| compound | system | method | remark | result |
|---|---|---|---|---|
| SiHOC(CH3)(CHC(CH3)(O))(ads) → acac(ads) + SiH(ads) on NiSi(111) (Ni/Si-terminated) | acac: acetylacetonate | RPBE//rev-vdW-DF2 | not checked against measurements | reaction energy (each species adsorbed separately) -0.66 eV |
| CH3CH* → CH3C* + H* on Mo(321) | - | optB88-vdW//rev-vdW-DF2 | not checked against measurements | reaction energy (each species adsorbed separately) -0.78 eV |
| OH-terminated a-MoO3 (4.1 OH/nm²) as a model for molybdenum native oxide | reaction [C6H6N]* + MoCl5 → Cl* + [C6H6N]MoCl4 at a full inhibitor layer of aniline (bound by aniline + OH* → C6H6N* + H2O; 2.7 per nm²), less one molecule per cell,, 1.46 nm² surface unit cell | r2SCAN+rVV10 | not checked against measurements; one patch of a glass that a learned potential made | reaction energy (from the separated reactants to the separated products) -0.04 eV |
| reaction Ir(C2H4)2(Cp)* → Ir(C2H4)(Cp)* + C2H4* on Ir(111) | - | r2SCAN+rVV10//rev-vdW-DF2 | this method puts whole depositions too far uphill | reaction energy (each species adsorbed separately) -2.86 eV |
| amorphous HfO2 with 6.7 OH/nm² | reaction [C2H5O]* + HfCl4 → Cl* + [C2H5O]HfCl3 at a full inhibitor layer of ethanol (bound by EtOH + OH* → C2H5O* + H2O; 5.9 per nm²), less one molecule per cell,, 1.19 nm² surface unit cell | HSE06-D3(BJ)//r2SCAN+rVV10 | not checked against measurements; one patch of a glass that a learned potential made; the separated products may be too high | reaction energy (from the separated reactants to the separated products) -0.49 eV |
| CHCHC(CC)CHCHCC* → CCHC(CC)CHCHCC* + H* on Ru(0001) | - | r2SCAN+rVV10//rev-vdW-DF2 | not checked against measurements | reaction energy (each species adsorbed separately) -0.39 eV |
| a-Si3N4 slab terminated by NH2 (4.3 nm⁻²) and NH (4.3 nm⁻²) | reaction N-H* + HfCp(OMe)3 → N-Hf(OMe)3* + CpH (HfCp(OMe)3 = (cyclopentadienyl)trimethoxohafnium), 1.16 nm² surface unit cell | ωB97M-V//r2SCAN+rVV10 | not checked against measurements; its edge-sharing tetrahedra may be unusually reactive; one patch of a glass that a learned potential made; the slab has a lower form | reaction energy (from the separated reactants to the adsorbed products) -1.07 eV; reaction energy (from the separated reactants to the separated products) -0.40 eV; desorption energy of the gaseous product 0.67 eV |
| CH2C(O)CHNCH2O* → CH2C(O)CHNCHO* + H* on Cu(111) | - | rev-vdW-DF2 | not checked against measurements | reaction energy (each species adsorbed separately) -0.04 eV |